Compound	Symmetry	Method	Remark	Pugh ratio (K/G)	Longitudinal speed of sound [km/s]	v<sub>t</sub> [km/s]	Mean acoustic wave velocity [km/s]	T<sub>Debye</sub> [K]	Glass limit of κ<sub>lat</sub> [W/(m K)]
RhMo<sub>4</sub>Ta<sub>5</sub>	P4/mmm, no. 123	r2SCAN	metallic, and in good metals electrons carry most of the heat	2.99	5.02	2.41	2.71	317	0.84
AlPd<sub>2</sub>MgLa	P4/nmm, no. 129	r2SCAN	metallic, and in good metals electrons carry most of the heat	4.23	4.09	1.73	1.96	212	0.56
Al<sub>3</sub>Hf<sub>2</sub>Ge<sub>3</sub>	P-4m2, no. 115	r2SCAN	metallic, and in good metals electrons carry most of the heat	2.94	4.52	2.19	2.46	285	0.75
V<sub>10</sub>BaS<sub>16</sub>	P-1, no. 2	r2SCAN	-	1.56	5.51	3.24	3.59	403	0.95
KBrF<sub>4</sub>	I4/mcm, no. 140	r2SCAN	-	2.80	3.43	1.69	1.89	217	0.56
Mo<sub>2</sub>VTiO<sub>6</sub>	R3, no. 146	r2SCAN+U	-	2.57	7.20	3.64	4.08	542	1.6
Sn<sub>2</sub>PtRuNb<sub>2</sub>	I-42d, no. 122	r2SCAN	-	2.47	5.16	2.65	2.96	325	0.79
V<sub>2</sub>O<sub>5</sub>	C2/m, no. 12	r2SCAN+rVV10	-	1.96	6.12	3.37	3.75	484	1.3
La2CuP2O	C2/m	r2SCAN	-	2.13	5.09	2.73	3.05	334	0.79
C9H8Br2O3	P21	r2SCAN+rVV10	-	2.20	3.35	1.78	1.99	268	0.79
C16H10Br2F4N6O2	P-1	r2SCAN+rVV10	-	2.78	3.21	1.58	1.78	239	0.72
ordered Sc<sub>2</sub>CTe<sub>0.5</sub>Se<sub>0.5</sub>	P-6m2, no. 187	r2SCAN	metallic, and in good metals electrons carry most of the heat	1.50	6.64	3.95	4.37	503	1.2
Fe<sub>9</sub>Zr<sub>2</sub>Sc	R-3m, no. 166	r2SCAN	metallic, and in good metals electrons carry most of the heat	1.85	5.90	3.31	3.68	451	1.2
EuBrCl	Pnma, no. 62	r2SCAN+rVV10	-	2.11	3.53	1.90	2.13	213	0.46
CaSr<sub>4</sub>B<sub>3</sub>N<sub>6</sub>	Im-3m, no. 229	r2SCAN	metallic, and in good metals electrons carry most of the heat	2.11	6.01	3.23	3.61	430	1.1
Pt<sub>3</sub>Ca<sub>2</sub>Ge	R-3m, no. 166	r2SCAN	metallic, and in good metals electrons carry most of the heat	2.57	4.21	2.13	2.39	269	0.67